Calculated properties

Within HSE06 on r2SCAN geometries, an In atom (neighbours O at 2.05, 2.09, 2.11, 2.18 and 2.23 Å; nearest metal In at 3.26 Å; 2.74 Å from the defect) at an O vacancy (charge +1; the missing O was bonded to 3 In and 1 Zn; nearest metals In at 1.7 Å, Zn at 2.4 Å, In at 2.7 Å, In at 2.9 Å and In at 2.9 Å) in amorphous In-Zn-O with In:Zn = 5:1 (remark: not checked against measurements; a learned potential made the glass; it may ionize in a larger cell; this method's Ga and In couplings were 30 to 70% too small in two measured radicals; the isotropic part lacks core polarization; this form is never the stable one in HSE06) is found to have a ¹¹⁵In isotropic hyperfine coupling constant of 294 MHz, a ¹¹⁵In HFCC (smallest-magnitude principal component) of 284 MHz, an intermediate-magnitude principal value of the ¹¹⁵In hyperfine tensor of 284 MHz and a ¹¹⁵In A-tensor principal value (largest by absolute value) of 315 MHz.
Within r2SCAN ΔSCF on r2SCAN+rVV10 geometries, a Cl atom (in Cl4Ta; bonded to Ta, and to Mo of the surface) of reacted TaCl5 (split into Cl4Ta (on Mo and O) and Cl (on Mo)) on (110) surface of molybdenum with a 2×1 superstructure of oxygen in threefold hollows at half-monolayer coverage (coverage 0.89 per nm²) (remark: its lab check passed, but had no case like this; other products may be lower) is found to have a binding energy of the Cl 2p3/2 photoemission line (zero at the Fermi level, calibrated using one measured line) of 198.94 eV.
the symmetric (201)[010] tilt boundary of a rutile SnO2 bicrystal was studied in r2SCAN (remark: not checked against measurements), where its W_sep (perfect crystal, cleaved on the boundary planes) equals 3.56 J m⁻².
An F atom (bonded to W, and to In of the surface; one of 2 alike) of intact adsorbed WF6 on a-InGaZnO4 (6.9 OH/nm²) (coverage 0.86 per nm²) was studied in PBEsol ΔSCF on r2SCAN+rVV10 geometries (remark: not checked against measurements; one small patch, and a learned potential made the glass; the surface is metastable, as it has a lower form; a bond of the surface opens), where its F 1s core-level shift with respect to W-bound F in gaseous WF6 equals -3.67 eV.
Within rev-vdW-DF2, the loss of one CH3CH(CH2)CH3 ligand from Ru(CH3CH(CH2)CH3)Cl3* to form RuCl3* and CH3CH(CH2)CH3* on aluminum-terminated RuAl(100) is found to have a length of the breaking Ru-C bond in the transition state of 2.84 Å, an imaginary frequency of the transition state (magnitude, rigid slab) of 38 cm⁻¹, a total net Bader charge of the adsorbed species in the TS geometry of -2.95 e and a ZPVE correction to the forward barrier height of -0.06 eV.
an isolated pair of neutral Sr and Pb atoms (lowest electronic state found, classical scattering by the repulsive part of the potential, by centre-of-mass energy) was studied in scalar-relativistic PBE0 (remark: not checked against measurements), where its transport cross section at 100 eV equals 5.79 Å², its transport cross section at 300 eV equals 3.62 Å², its transport cross section at 1000 eV equals 2.04 Å² and its transport cross section at 3000 eV equals 1.12 Å².
the fifth transition state in the aqueous cleavage of the Si-O bond of SiF3-OB(OH)3⁻ (a cluster model of borosilicate glass) by HF with H3O⁺ (3 further explicit waters, etchant at 1 mol/L, its parts already together, associative path; at this point: Si-O breaks) was studied in B3LYP-D4/C-PCM, where its r(Si–O_leaving) equals 2.825 Å and its magnitude of the unstable-mode frequency equals 93 cm⁻¹.
Within HSE06, a Si atom (bonded to 4 O at 1.60 to 1.61 Å; 5.7 Å into the amorphous SiO2 from the interface) in a stack of amorphous SiO2 capped with amorphous Y2O3 (remark: one small model of the interface) is found to have a ground-state intrinsic atomic orbital (IAO) charge on the silicon atom of 1.84 e.